crystal; symmetry; functional; result
Zn3BeSe4; P-43m, #215; DFT (r2SCAN); "mean Bader basin volume (Zn) 14.4 Å³; mean Bader basin volume (Be) 2.5 Å³; mean Bader basin volume (Se) 31.1 Å³"
Ba2AgUO6; C2/m, #12; DFT (r2SCAN); "mean Bader basin volume (Ag) 15.6 Å³; mean Bader basin volume (Ba) 23.8 Å³; mean Bader basin volume (U) 13.8 Å³; mean Bader basin volume (O) 14.2 Å³"